PBEsol gives MgAl3GeN5 [#4] a highest longitudinal piezoelectric stress constant of 1.42 C/m2, a maximum longitudinal piezoelectric strain coefficient of 5.9 pC/N, a g33,max of 60.7 mV m/N, a highest piezoelectric charge constant in shear of 7.5 pC/N, a hydrostatic piezoelectric coefficient dh of 0.7 pC/N and a maximum electromechanical coupling coefficient k_t² of 6.7 %. PBEsol predicts that Zn(OH)2·H2O [#1] has a highest longitudinal piezoelectric stress constant of 0.59 C/m2, a maximum longitudinal piezoelectric strain coefficient of 15.0 pC/N, a g33,max of 271.8 mV m/N, a highest piezoelectric charge constant in shear of 24.5 pC/N, a hydrostatic piezoelectric coefficient dh of 12.1 pC/N and a maximum electromechanical coupling coefficient k_t² of 12.9 %. r2SCAN+U predicts that MgNiP2O7 [#1] has a highest longitudinal piezoelectric stress constant of 0.73 C/m2, a maximum longitudinal piezoelectric strain coefficient of 7.8 pC/N, a highest piezoelectric charge constant in shear of 14.8 pC/N, a hydrostatic piezoelectric coefficient dh of 1.9 pC/N and a maximum effective transverse piezoelectric coefficient e31,f of 0.90 C/m2. r²SCAN gives LiSrAsO4 [#159] a highest longitudinal piezoelectric stress constant of 0.19 C/m2, a maximum longitudinal piezoelectric strain coefficient of 2.6 pC/N, a g33,max of 38.7 mV m/N, a highest piezoelectric charge constant in shear of 5.2 pC/N, a hydrostatic piezoelectric coefficient dh of 0.3 pC/N and a maximum electromechanical coupling coefficient k_t² of 0.5 %. r²SCAN gives La3YGa4O12 [#161] a highest longitudinal piezoelectric stress constant of 3.02 C/m2, a maximum longitudinal piezoelectric strain coefficient of 11.5 pC/N, a g33,max of 28.1 mV m/N, a highest piezoelectric charge constant in shear of 8.9 pC/N, a hydrostatic piezoelectric coefficient dh of 9.9 pC/N and a maximum electromechanical coupling coefficient k_t² of 8.1 %. PBEsol predicts that CsNbO2F2 [#7] has a highest longitudinal piezoelectric stress constant of 4.19 C/m2, a maximum longitudinal piezoelectric strain coefficient of 133.2 pC/N, a g33,max of 161.4 mV m/N, a highest piezoelectric charge constant in shear of 294.2 pC/N, a hydrostatic piezoelectric coefficient dh of 21.5 pC/N and a maximum electromechanical coupling coefficient k_t² of 48.6 %. r²SCAN predicts that Zn4SiO6 [#4] has a highest longitudinal piezoelectric stress constant of 0.99 C/m2, a maximum longitudinal piezoelectric strain coefficient of 9.8 pC/N, a g33,max of 122.7 mV m/N, a highest piezoelectric charge constant in shear of 14.5 pC/N, a hydrostatic piezoelectric coefficient dh of 1.3 pC/N and a maximum electromechanical coupling coefficient k_t² of 8.0 %. r²SCAN gives BaGa2O4 [#4] a highest longitudinal piezoelectric stress constant of 0.83 C/m2, a maximum longitudinal piezoelectric strain coefficient of 10.2 pC/N, a g33,max of 103.7 mV m/N, a highest piezoelectric charge constant in shear of 14.4 pC/N, a hydrostatic piezoelectric coefficient dh of 3.8 pC/N and a maximum electromechanical coupling coefficient k_t² of 5.9 %. r2SCAN+U gives Bi2FeGaO6 [#146] a highest longitudinal piezoelectric stress constant of 5.23 C/m2, a maximum longitudinal piezoelectric strain coefficient of 143.1 pC/N, a highest piezoelectric charge constant in shear of 280.9 pC/N, a hydrostatic piezoelectric coefficient dh of 28.8 pC/N, a minimum principal converse piezoelectric coefficient d with the field along the polar axis of 5.5 pC/N and a maximum effective transverse piezoelectric coefficient e31,f of 7.89 C/m2. r2SCAN+U+rVV10 predicts that Ca2FeTaO6 [#146] has a highest longitudinal piezoelectric stress constant of 4.93 C/m2, a maximum longitudinal piezoelectric strain coefficient of 31.2 pC/N, a highest piezoelectric charge constant in shear of 28.3 pC/N, a hydrostatic piezoelectric coefficient dh of 17.8 pC/N, a minimum principal converse piezoelectric coefficient d with the field along the polar axis of -6.7 pC/N and a maximum effective transverse piezoelectric coefficient e31,f of 2.45 C/m2. r²SCAN predicts that Na11AgAl4F24 [#146] has a highest longitudinal piezoelectric stress constant of 2.30 C/m2, a g33,max of 307.6 mV m/N and a maximum electromechanical coupling coefficient k_t² of 44.9 %. r²SCAN predicts that Cs3TaNb2O6F6 [Pc] has a highest longitudinal piezoelectric stress constant of 4.27 C/m2, a maximum longitudinal piezoelectric strain coefficient of 52.8 pC/N, a g33,max of 128.3 mV m/N, a highest piezoelectric charge constant in shear of 78.4 pC/N, a hydrostatic piezoelectric coefficient dh of 11.9 pC/N and a maximum electromechanical coupling coefficient k_t² of 46.7 %. PBEsol predicts that ScGaO3 [#33] has a highest longitudinal piezoelectric stress constant of 0.43 C/m2, a maximum longitudinal piezoelectric strain coefficient of 2.2 pC/N, a g33,max of 15.2 mV m/N, a highest piezoelectric charge constant in shear of 4.5 pC/N, a hydrostatic piezoelectric coefficient dh of 1.9 pC/N and a maximum electromechanical coupling coefficient k_t² of 0.5 %. r2SCAN+U predicts that PbBiFeTiO6 [R3] has a highest longitudinal piezoelectric stress constant of 6.06 C/m2, a maximum longitudinal piezoelectric strain coefficient of 138.0 pC/N, a highest piezoelectric charge constant in shear of 279.9 pC/N, a hydrostatic piezoelectric coefficient dh of 33.5 pC/N, a minimum principal converse piezoelectric coefficient d with the field along the polar axis of 4.4 pC/N and a maximum effective transverse piezoelectric coefficient e31,f of 8.15 C/m2. PBEsol gives LiVO3 [#161] a highest longitudinal piezoelectric stress constant of 3.87 C/m2, a maximum longitudinal piezoelectric strain coefficient of 89.6 pC/N, a g33,max of 155.0 mV m/N, a highest piezoelectric charge constant in shear of 184.5 pC/N, a hydrostatic piezoelectric coefficient dh of 9.4 pC/N and a maximum electromechanical coupling coefficient k_t² of 37.9 %. r²SCAN gives Ca2Nb2O7 [#33] a highest longitudinal piezoelectric stress constant of 4.39 C/m2, a maximum longitudinal piezoelectric strain coefficient of 34.1 pC/N, a g33,max of 28.3 mV m/N, a highest piezoelectric charge constant in shear of 83.0 pC/N, a hydrostatic piezoelectric coefficient dh of 4.9 pC/N and a maximum electromechanical coupling coefficient k_t² of 8.7 %. PBEsol gives KNa2PO4 [#33] a highest longitudinal piezoelectric stress constant of 0.27 C/m2, a maximum longitudinal piezoelectric strain coefficient of 13.4 pC/N, a g33,max of 185.8 mV m/N, a highest piezoelectric charge constant in shear of 38.4 pC/N, a hydrostatic piezoelectric coefficient dh of 1.5 pC/N and a maximum electromechanical coupling coefficient k_t² of 1.8 %. PBEsol gives Zn(OH)Cl [#33] a highest longitudinal piezoelectric stress constant of 0.26 C/m2, a hydrostatic piezoelectric coefficient dh of 8.1 pC/N, a maximum electromechanical coupling coefficient k_t² of 5.1 %, a maximum effective transverse piezoelectric coefficient e31,f of 0.27 C/m2 and a max. harvester FoM e31,f²/ε of 1.3 GPa. r2SCAN+rVV10 gives MgMnS2 [#31] a highest longitudinal piezoelectric stress constant of 0.08 C/m2, a maximum longitudinal piezoelectric strain coefficient of 6.4 pC/N, a highest piezoelectric charge constant in shear of 7.8 pC/N, a hydrostatic piezoelectric coefficient dh of 1.7 pC/N, a minimum principal converse piezoelectric coefficient d with the field along the polar axis of -3.1 pC/N and a maximum effective transverse piezoelectric coefficient e31,f of 0.21 C/m2. PBEsol+U predicts that KBa7Fe2Ti3Nb3O24 [#160] has a highest longitudinal piezoelectric stress constant of 7.82 C/m2, a maximum longitudinal piezoelectric strain coefficient of 45.6 pC/N, a g33,max of 28.0 mV m/N, a highest piezoelectric charge constant in shear of 82.8 pC/N, a hydrostatic piezoelectric coefficient dh of 32.1 pC/N and a maximum electromechanical coupling coefficient k_t² of 17.5 %. r²SCAN predicts that NaBa4Be2Zr2B6O18ICl2 [#102] has a highest longitudinal piezoelectric stress constant of 1.47 C/m2, a maximum longitudinal piezoelectric strain coefficient of 22.4 pC/N, a g33,max of 184.4 mV m/N, a highest piezoelectric charge constant in shear of 22.8 pC/N, a hydrostatic piezoelectric coefficient dh of 10.6 pC/N and a maximum electromechanical coupling coefficient k_t² of 22.8 %. PBEsol gives TiSnF6 [#5] a highest longitudinal piezoelectric stress constant of 1.00 C/m2, a hydrostatic piezoelectric coefficient dh of 10.9 pC/N and a minimum principal converse piezoelectric coefficient d with the field along the polar axis of -0.3 pC/N. r2SCAN+U+rVV10 predicts that CsKFe2Si2O8 [#4] has a highest longitudinal piezoelectric stress constant of 0.71 C/m2, a maximum longitudinal piezoelectric strain coefficient of 7.8 pC/N, a highest piezoelectric charge constant in shear of 11.9 pC/N, a hydrostatic piezoelectric coefficient dh of 10.9 pC/N, a minimum principal converse piezoelectric coefficient d with the field along the polar axis of -2.6 pC/N and a maximum effective transverse piezoelectric coefficient e31,f of 0.47 C/m2.